In the lab, unstrained As2SiZn (I-42d) shows a band gap of 1.74 eV. Within PBEsol+D3, chalcopyrite As$_{2}$SiZn (+3.6% uniaxial strain along [001]) is found to have a computed band gap of 1.1 eV.
Within DFT-HSE06, ordered InAs$_{0.2}$Sb$_{0.8}$ (space group R-3m) (at 6 GPa) is found to have a computed band gap of 0.0 eV.
TlSe-type In$_{0.5}$Ga$_{0.5}$Se (+1.6% uniaxial strain along [110]) was studied in DFT-HSE06, where its computed band gap equals 0.3 eV.
CdPbS$_{2}$ (space group I-42d) (on the lattice of PbZnS2) was studied in DFT-HSE06, where its computed band gap equals 1.9 eV.
Within revM06, N$_{3}$Zn (space group P2$_{1}$/c) is found to have a computed band gap of 3.9 eV.
Pb$_{7}$S$_{6}$Se$_{2}$Sn (space group C2/m) (-0.5% biaxial strain in the (100) plane) was studied in DFT-HSE06, where its computed band gap equals 0.6 eV.
Within DFT-PBEsol, N$_{5}$Sc$_{4}$Zr (space group I4/m) is found to have a computed band gap of 0.0 eV.
As measured, CeS (Fm-3m) has a band gap of 0 eV (cubic, metallic, no gap). Within DFT-HSE06, CeS (space group Fm-3m) is found to have a computed band gap of 0.0 eV.
Within r2SCAN0, CS$_{14}$ (space group R-3m) (at 3 GPa) is found to have a computed band gap of 4.2 eV.
InPd$_{3}$ (space group Pm-3m) (+3.6% biaxial strain in the (110) plane) was studied in GW (G0W0 from PBEsol), where its computed band gap equals 0.0 eV.
In$_{6}$O$_{8}$TaV (space group Pmm2) (+0.8% biaxial strain in the (001) plane) was studied in DFT-PBEsol, where its computed band gap equals 1.0 eV.
Within DFT-HSE06, AsB$_{2}$P (space group R3m) (+2.4% biaxial strain in the (10-10) plane) is found to have a computed band gap of 1.5 eV.